DFT results

Calculations on ScTi₂N₂ (Immm) with r2SCAN yield a magnetic moment per atom of 0.00 μB per atom.
Calculations on NaCuTe₂ (P2₁/c) with r2SCAN+rVV10 yield a magnetic moment per atom of 0.00 μB per atom.
With r2SCAN, we obtain for TaReSi (P6̄2m) a magnetic moment per atom of 0.00 μB per atom.
With r2SCAN, we obtain for La₃₆CrW₅O₇₂ (P1̄) a magnetic moment per atom of 0.00 μB per atom.
With r2SCAN+rVV10, we obtain for ErUTe₄ (Imm2) (remark: 4f moments left out) a magnetic moment per atom of 0.00 μB per atom.
With r2SCANh, we obtain for LiAg₁₇In₉Al₉O₃₆ (P3m1) a magnetic moment per atom of 0.00 μB per atom.
Calculations on LiNb₁₅N₁₆ (Fmm2) with r2SCAN yield a magnetic moment per atom of 0.00 μB per atom.
With r2SCAN+rVV10, we obtain for Gd₂Te₅ (Cmcm) (remark: the magnetic order is undecided) a magnetic moment per atom of 0.00 μB per atom.
Calculations on In4Se3S2 (C2/m) with r2SCANh yield a magnetic moment per atom of 0.00 μB per atom.
Calculations on ZnHf₄N₃ (P6₃/mmc) with r2SCANh yield a magnetic moment per atom of 0.00 μB per atom.
With r2SCAN+rVV10, we obtain for Bi2Mg4O9 (P-3c1) a magnetic moment per atom of 0.00 μB per atom.
Calculations on KAg7Ga8Te8S8 (P1) with HSEsol yield a magnetic moment per atom of 0.00 μB per atom.
With r2SCAN+rVV10, we obtain for Hg₈Cd₇IrTe₈Se₈ (P1) a magnetic moment per atom of 0.03 μB per atom.
Calculations on Zr₂O (P312) with PBEsol yield a magnetic moment per atom of 0.00 μB per atom.
With r2SCAN+rVV10, we obtain for La2Ni3 (Cmce) a magnetic moment per atom of 0.00 μB per atom.
With r2SCAN, we obtain for BaNi2Al3 (Cmcm) a magnetic moment per atom of 0.00 μB per atom.
Calculations on LaGe3 (Cmcm) with r2SCAN yield a magnetic moment per atom of 0.00 μB per atom.
With r2SCAN, we obtain for Ca₃Ag₂Cl₈ (R3̄m) a magnetic moment per atom of 0.00 μB per atom.
Calculations on In₂SeS₂ (I4₁md) with r2SCAN yield a magnetic moment per atom of 0.00 μB per atom.
With r2SCAN, we obtain for Y2Be2GeO7 (P-421m) a magnetic moment per atom of 0.00 μB per atom.
Calculations on CaNb₁₅N₁₆ (Fmm2) with r2SCAN yield a magnetic moment per atom of 0.00 μB per atom.
Calculations on Hg3Cd8WSe12 (P1) with r2SCAN+rVV10 yield a magnetic moment per atom of 0.00 μB per atom.
Calculations on Sr16CuCo7Te8O48 (P-1) with r2SCAN+U (remark: the magnetic order is undecided) yield a magnetic moment per atom of 0.03 μB per atom.
Calculations on raspite-type lead tungsten oxide with r2SCAN+rVV10 yield a magnetic moment per atom of 0.00 μB per atom.